When a Ge-for-Zr substitution neighboring a Ta-for-Zr substitution (Ge_Zr–Ta_Zr) in m-ZrO2 (charge +1, atom: O with 1 Ge at 1.93 Å, 1 Ta at 2.11 Å and 1 Zr at 2.22 Å, 1.9 Å from the defect) is calculated with r²SCAN ΔSCF (remark: such values missed their lab check), the O 1s core-level shift relative to the same site in the perfect crystal is 0.58 eV, the ΔE_B(O 1s) relative to the perfect-crystal O site average is 0.35 eV, the initial-state component of the oxygen 1s XPS chemical shift, referenced to the same crystallographic site in the defect-free host is 0.65 eV and the final-state term of the O 1s CLS (referenced to the equivalent site in the defect-free bulk) is -0.07 eV.

When an extra La atom in amorphous MoN (relaxed from the largest voids, mean over sites) is calculated with r2SCAN (remark: not checked against measurements; a learned potential made the glass; an estimate, as the glass settled further at some sites), the E_sol (ref. bulk La) is -1.98 eV.